Simulation summary

With HSE06 ΔSCF on r2SCAN+rVV10 geometries, we obtain for a V atom (bonded to O and 3 Cl, and to O of the surface) of intact adsorbed VOCl3 on α-cristobalite SiO2(101) surface with 4.9 single silanol groups per nm² (adsorbate coverage of 0.61 per nm²) (remark: not checked against measurements; less sure, as electrons probably drifted into a level that the hole pulls down; less sure for a transition metal in a compound) a V 2p3/2 core-level shift relative to V bonded to O and 3 Cl in gas-phase VOCl3 of -0.74 eV.
With DD-PBE0 on HSE06 geometries, we obtain for Si incorporated on the Ga sublattice adjacent to a vacant Ga site in monoclinic InGaZnO4 (P2/m) (Ga and Zn ordered in rows, charge -1, spin 1/2, about C1 symmetry, nucleus: Ga with 5 O at 1.85 to 2.20 Å, 1.89 Å from the atom with the most spin) (remark: this charge is never the stable one) a nuclear quadrupole coupling constant (NQCC) of gallium-69 of -14.4 MHz and a Voronoi spin population of the atom of -0.010 electrons.
Calculations on an O atom (bonded to 4 In at 2.10 to 2.30 Å) in a-In–Ga–Zn–O with cation ratio In:Ga:Zn = 2:1:1 (pristine structure from quench run 7) with HSE06 on r2SCAN geometries (remark: such values missed their lab check; a learned potential made the glass) yield a ¹⁷O quadrupole coupling constant (C_Q) of -2.42 MHz.
With DFT (r2SCAN), we obtain for an O atom (neighbours Ga at 1.88 Å (which has 5 O), Ga at 1.94 Å (5 O), Ga at 1.96 Å (5 O); 2.52 Å from the defect) at interstitial H (charge -1; as H on metal; nearest metals Ga at 1.6 Å, Ga at 2.1 Å, Ga at 2.8 Å, Ga at 2.8 Å and Ga at 3.5 Å) in amorphous Ga2O3 (remark: such values missed their lab check; a learned potential made the glass; usually not the lowest form at this charge) a ¹⁷O quadrupole coupling constant (C_Q) of 4.08 MHz and an asymmetry parameter of the nuclear quadrupole interaction of 0.42.
With HSE06+rVV10 on r2SCAN+rVV10 geometries, we obtain for one Ta atom on a free-standing octahedral (1T) SnS2 monolayer missing one S atom from the upper face and a nearest S atom from the lower face (adsorption site, 46-atom periodic sheet) a highest occupied eigenvalue aligned to the electrostatic vacuum potential on the atom's side of -5.77 eV and an ε_LUMO relative to E_vac on the atom's side of -5.08 eV.
With transition-state theory on RPBE//r2SCAN+rVV10, we obtain for the reaction GeH4(g) → GeH3* + H* (dissociative adsorption; GeH3 goes to the Si atom and H to the As atom) at the two atoms of one dimer (bare Si and bare As) on adsorbate-free Si(001)-(2×1) (2.36 nm² slab cell) (remark: r2SCAN+rVV10 missed its lab check on barriers; a lower path may exist) a log10 of the gas-surface reaction rate in s⁻¹ per free site at a reactant gas pressure of 1 Torr and 400 °C of -4.6, a log10 of the gas-surface reaction rate in s⁻¹ per free site at a reactant gas pressure of 1 Torr and 600 °C of -2.7, a log10 of the gas-surface reaction rate in s⁻¹ per free site at a reactant gas pressure of 1 Torr and 800 °C of -1.4 and a log10 of the gas-surface reaction rate in s⁻¹ per free site at a reactant gas pressure of 1 Torr and 1000 °C of -0.6.
Calculations on wurtzite GaN with Be on 12.5% of the cation sites and Sn on 12.5% of the cation sites (stress-free, one quasi-random Ga36Be6Sn6N48 cell) with DFT (r2SCAN) (remark: not checked against measurements) yield a static relative permittivity ε_r normal to c at constant strain of 10.55 and a static dielectric tensor component ε_33 at fixed strain of 11.82.
Calculations on In incorporated on the C sublattice in 4H-SiC (4H polytype, C(h) site, q = -1, no phonon-carrier scattering, directionally averaged) with PBEsol (partly with r2SCAN force constants) + T-matrix and Boltzmann transport (remark: the same calculation in r2SCAN missed its lab check on dopants that give free carriers; the defect's scattering is probably a little low; from a small supercell, whose images affect the defect strongly) yield a lattice thermal conductivity at 300 K for a defect concentration of 1 × 10¹⁷ cm⁻³ of 420 W m-1 K-1, a k_L (300 K, defect conc. 1e18 cm⁻³) of 391 W m-1 K-1, a κ_L at 300 K with 1 × 10¹⁹ defects/cm³ of 294 W m-1 K-1 and a lattice thermal conductivity κ_L (300 K, 1e20 defects/cm³) of 131 W m-1 K-1.
With scalar-relativistic MP2, we obtain for the isolated neutral Sc–La diatomic system (pair energy minus the sum of the isolated-atom energies, lowest state found) (remark: not checked against measurements) an interaction energy at a separation of 1.8 Å of 5.285 eV, an interaction energy at a separation of 2 Å of 0.815 eV, an interaction energy at a separation of 2.2 Å of -0.860 eV and an interaction energy at a separation of 2.4 Å of -0.804 eV.
With ωB97M-V//ωB97X-D3(BJ), we obtain for the ScCl + Cl⁻ channel of DEA to gaseous ScCl2 (remark: not checked against measurements; a ground state's spin is unsure; spin-contaminated) a thermodynamic energy threshold E_thr at 0 K of 1.38 eV.
With HSE06-D3(BJ)//r2SCAN+rVV10 with a ωB97M-V cluster correction, we obtain for the etch step (*Si)2SiBr2 + HBr(g) → (*Si)SiBr3 + *SiH (HBr breaking the Si-Si back bond; once the site has reacted with 1 HBr) on Si(100)-2×1 with the dangling bond of every dimer atom saturated by one H (periodic slab with a lateral area of 1.18 nm²) (remark: not checked against measurements) a pre-reaction adsorption energy (negative = favorable) of -0.19 eV and an energy of the product state with respect to the non-interacting reactants of -0.61 eV.
With r2SCAN-D4//PBE0-D3(BJ), we obtain for the gas-phase reaction ZnCl2(NH2Me) → ZnCl2 + MeNH2 (remark: not checked against measurements) a DH_298 (bond dissociation enthalpy) of 98.3 kJ mol⁻¹.